Relaxed structures from a DFT study of the gas-phase protolysis ZrF4 + CH3CH(CH3)OH → Zr(CH3CH(CH3)O)F3 + HF

They can include metastable forms and fragments. Learned potentials proposed many of the starting structures.

A free molecule (3 C, 3 F, 7 H, 1 O and 1 Zr atoms, singlet), relaxed in ωB97X-D3(BJ):
15
pbc="F F F"
Zr 0.759 -2.436 -0.122
C 0.129 1.442 -1.089
H 1.178 1.531 -0.763
H 0.114 1.02 -2.106
H -0.31 2.452 -1.127
C -0.652 0.556 -0.127
H -1.696 0.468 -0.478
C -0.645 1.08 1.303
H 0.39 1.163 1.675
H -1.202 0.402 1.968
H -1.112 2.075 1.351
O -0.101 -0.753 -0.148
F 2.36 -2.346 -1.171
F 1.205 -2.893 1.685
F -0.417 -3.76 -0.851

The reactants' complex (3 C, 4 F, 8 H, 1 O and 1 Zr atoms, singlet), relaxed in ωB97X-D3(BJ):
17
pbc="F F F"
Zr -1.218 -1.934 0.715
F -0.761 -0.627 2.049
F -2.774 -1.617 -0.389
F -1.959 -3.289 1.839
F 0.275 -2.885 -0.018
C -0.011 1.987 -0.015
H -0.249 1.736 1.029
H 0.779 2.754 -0.025
H -0.906 2.421 -0.489
C 0.461 0.747 -0.759
H 0.672 0.99 -1.814
C 1.682 0.092 -0.14
H 1.944 -0.834 -0.671
H 1.503 -0.142 0.921
H 2.536 0.783 -0.194
O -0.601 -0.252 -0.777
H -1.371 0.07 -1.263
